Simulation summary

We ran transition-state theory on r2SCAN+rVV10 on bis(2,4-dimethylpentadienyl)ruthenium adsorbed on a full inhibitor layer of acetic acid (bound by AcOH + OH* → C2H3O2* + H2O; 3.4 per nm²), less one molecule per cell, on non-crystalline SiO₂ with 4.1 surface OH groups per square nanometer (1.45 nm² surface unit cell, gas-phase pressure of 10 Pa) (remark: not checked against measurements; one patch of a glass that a learned potential made; the slab has a lower form; with estimated vibrations) and found that its log10 of the fractional coverage of physisorbed or chemisorbed intact molecules in equilibrium with the gas at 250 °C, not counting reactions is -8.5.